Calculated properties

Q: What does TM give for ordered Cd₀.₅Hg₀.₅S₀.₇₅Te₀.₂₅ (Pc, monoclinic) (remark: doubtful: it includes the strain energy of another functional's geometry)?
A: The ΔH_mix relative to Hg₄S₃Te (Pmn21) and Cd₄S₃Te (Pmn21) is 3.002 meV per atom.